compound, case, functional, remark, ECN of Hf, mean interatomic distance from Hf to its bonded neighbors [Å], ECN of O, mean interatomic distance from O to its bonded neighbors [Å]
"monoclinic HfO2, space group P21/c", "epitaxially strained to the (101) plane of the polar phase at 0% biaxial strain, in its own lowest-energy orientation", r2SCAN+rVV10, the monoclinic phase is strongly distorted, 5.9, 2.095, 3.0, 2.097